optB86b-vdW run on LiAgBi2O4 (Iba2) finished: density = 8.31 g/cm³, energy above competing phases = 66 meV/atom
r2SCAN+U run on iron molybdenum oxide (FeMo2O4) (I41/amd) finished: density = 6.07 g/cm³, energy above competing phases = -12 meV/atom
r2SCAN run on titanium tin oxide (Ti6Sn7O26) (C2/c) finished: density = 5.76 g/cm³, energy above competing phases = 20 meV/atom, cohesive energy = 5.72 eV/atom
r2SCAN run on gadolinium scandium oxide (Gd5Sc3O12) (P21/c) finished: density = 7.05 g/cm³, energy above competing phases = 50 meV/atom, cohesive energy = 7.05 eV/atom
r2SCAN run on tantalum indium tin boride (Ta4InSnB4) (P-6m2) finished: density = 12.36 g/cm³, energy above competing phases = 214 meV/atom, cohesive energy = 6.72 eV/atom, states at Fermi level = 0.34 per eV per atom
r2SCAN+rVV10 run on Mo4Te5Se3 (R3m) finished: density = 7.30 g/cm³, energy above competing phases = 23 meV/atom, cohesive energy = 4.17 eV/atom
r2SCAN+U+rVV10 run on delafossite CuInO2 (R-3m) finished: density = 6.44 g/cm³, energy above competing phases = 15 meV/atom
r2SCAN+rVV10 run on Mo8C15O8N3Cl16 (C2) finished: density = 3.52 g/cm³, energy above competing phases = 81 meV/atom, cohesive energy = 5.35 eV/atom, states at Fermi level = 0.29 per eV per atom
r2SCAN run on Ac-Zn compound AcZn2 (Imma) finished: density = 8.15 g/cm³, energy above competing phases = -24 meV/atom, cohesive energy = 2.48 eV/atom, states at Fermi level = 0.89 per eV per atom
r2SCAN run on BiRu2O7 (I212121) finished: density = 6.58 g/cm³, energy above competing phases = 94 meV/atom, cohesive energy = 4.46 eV/atom, states at Fermi level = 0.17 per eV per atom
r2SCAN run on titanium trialuminide (I4/mmm) finished: density = 3.44 g/cm³, energy above competing phases = -68 meV/atom, cohesive energy = 4.31 eV/atom, states at Fermi level = 0.31 per eV per atom; vs measured: TiAl3 (D0_22, I4/mmm): density 3.369 g/cm³
r2SCAN run on BiCu3S4 (Pmn21) finished: density = 5.44 g/cm³, energy above competing phases = 39 meV/atom, cohesive energy = 3.51 eV/atom, states at Fermi level = 0.78 per eV per atom
r2SCAN run on Ti2NbB6 (P6/mmm) finished: density = 5.35 g/cm³, energy above competing phases = 8 meV/atom, states at Fermi level = 0.23 per eV per atom
r2SCAN run on MgHgSi (F-43m) finished: density = 6.66 g/cm³, energy above competing phases = 214 meV/atom, cohesive energy = 2.22 eV/atom, states at Fermi level = 0.15 per eV per atom
r2SCAN+rVV10 run on 2H-tungsten disulfide finished: density = 7.57 g/cm³, energy above competing phases = -916 meV/atom, cohesive energy = 5.77 eV/atom; vs measured: density 7.6 g/cm³ (hexagonal, 298 K), cohesive energy 5.78 eV per atom
r2SCAN+U run on vanadium tungsten oxide (VWO4) (P2/c) finished: density = 7.40 g/cm³